| Formula | Symmetry | System | Method | Remark | Result | experiment |
|---|---|---|---|---|---|---|
| FeB-type titanium monosilicide | - | - | r²SCAN | - | formation energy per atom -0.80 eV atom⁻¹ | formation enthalpy = -39.2 kcal/mol (orthorhombic) |
| Sb$_2$S$_3$ (100) covered by YCrO$_3$ (001) | - | - | r2SCAN+rVV10 with HSE06 band edges | - | valence band step from Sb$_2$S$_3$ to YCrO$_3$ -0.542 eV; conduction band step from Sb$_2$S$_3$ to YCrO$_3$ 2.11 eV | - |
| RbSmO$_2$ (0001) deposited on hexagonal GaN (10$\bar{1}$0) | - | - | r2SCAN+rVV10 | - | work of separation (WoS) 0.280 J/m²; minimum distance across the interface d$_{min}$ 3.27 Å; interfacial dipole energy -1.83 eV | - |
| ThP (100) deposited on BaAu$_2$P$_4$ (011) | - | - | r2SCAN+rVV10 | this method failed a lab check: work of separation | work of separation (WoS) 1.37 J/m² | - |
| Rh (111)/WS$_2$ monolayer junction | - | - | r2SCAN+rVV10 with HSE06 band edges | this method failed a lab check: a barrier's change between two contacts, against spectra | electron barrier height 0.949 eV; hole barrier height 1.12 eV | - |
| YP (100) deposited on Er (10$\bar{1}$0) | - | - | r2SCAN+rVV10 | - | work of separation (WoS) 1.71 J/m²; minimum distance across the interface d$_{min}$ 2.66 Å; CPD 0.511 eV | - |
| Lu$_4$Ra$_3$O$_9$ (01$\bar{1}$5) surface | R$\bar{3}$m, rhombohedral | - | r²SCAN | - | surface formation energy 1.17 J/m² | - |
| Ni$_2$Ge (001) deposited on CuTe (001) | - | - | r2SCAN+rVV10 | - | work of separation (WoS) 1.46 J/m²; minimum distance across the interface d$_{min}$ 2.46 Å; CPD 0.101 eV | - |
| Ti$_5$Si$_3$ (10$\bar{1}$0) deposited on LaRh$_2$ (100) | - | - | r2SCAN+rVV10 | - | work of separation (WoS) 3.91 J/m²; minimum distance across the interface d$_{min}$ 2.30 Å; CPD -0.249 eV | - |
| InGaP$_2$ (001) [zincblende (100)] deposited on Zn$_3$P$_2$ (001) | - | - | r2SCAN+rVV10 | - | work of separation (WoS) 0.797 J/m²; minimum distance across the interface d$_{min}$ 2.40 Å; interfacial dipole energy 0.0246 eV | - |
| Re (0001) deposited on Gd$_2$Ti$_2$O$_7$ (110) | - | - | r2SCAN+rVV10 | - | minimum distance across the interface d$_{min}$ 2.05 Å; interfacial dipole energy 1.78 eV | - |
| GdPt2Si2 | P4/nmm | partner: sapphire(0001), face: (0 0 1) | a learned potential, on a structure that it relaxed and DFT didn't | - | work of adhesion to the (0001) sapphire surface by machine-learned force field (MLFF-optimised structure, not DFT-optimised) 2.34 J/m² | - |